GGA-PBE gives TiPdZn2 in P4/mmm (remark: doubtful: it includes the strain energy of another functional's geometry) a formation energy of -0.3 eV per atom.

revPBE predicts that InGaO3 in R3c (remark: doubtful: it includes the strain energy of another functional's geometry) has a formation energy of -1.5 eV per atom.

GGA-PBEsol gives LuNbO4 in P2/c (remark: doubtful: it includes the strain energy of another functional's geometry) a formation energy of -3.2 eV per atom.

PET-OMat-S+D3(BJ) (machine-learned potential) predicts that a 2D form of BiSb3Se2Te4 in Cm (1 monolayer) has a formation energy of -0.2 eV per atom.

DFT-LDA gives CdZrO3 in R3c a formation energy of -2.9 eV per atom.

PET-OMat-S (machine-learned potential) gives RhCo in P-6m2 a formation energy of 0.0 eV per atom.

PBE+D3(BJ) predicts that a 2D form of ordered W0.5Mo0.5S2 in Pmmn (1 monolayer) has a formation energy of -0.9 eV per atom.

In experiments on ZnSe (zincblende, F-43m), the formation enthalpy is -163.2 kJ/mol, or -0.8457 eV/atom (300 K). GGA-PBEsol gives 2H-ZnSe a formation energy of -0.7 eV per atom.

In experiments on AgF2 (Pbca), the formation enthalpy is -360 kJ/mol (298 K). PBE+D3(BJ) predicts that AgF2 in P21/c has a formation energy of -1.1 eV per atom.

DFT-LDA predicts that ZrTiGeSi3 in C2 (remark: doubtful: it includes the strain energy of another functional's geometry) has a formation energy of -0.6 eV per atom.

r2SCAN meta-GGA predicts that ordered PdSi0.25Ge0.75 in Pm (remark: doubtful: it includes the strain energy of another functional's geometry) has a formation energy of -0.4 eV per atom.

MACE-MPA-0+D3(BJ) (machine-learned potential) gives AlIn5Ga2Te3Se5 in Pm a formation energy of -0.4 eV per atom.

r2SCAN meta-GGA gives a 2D form of 1T-NbS2 (1 monolayer) (remark: doubtful: it includes the strain energy of another functional's geometry) a formation energy of -1.2 eV per atom.

GGA-PBE gives Mg4SnPbO8 in F-43m a formation energy of -2.1 eV per atom.

PET-OMat-S (machine-learned potential) gives Ga4Sb2AsP in P-42m a formation energy of -0.2 eV per atom.

r2SCAN meta-GGA predicts that TiTaSi4 in P2/c (remark: doubtful: it includes the strain energy of another functional's geometry) has a formation energy of -0.5 eV per atom.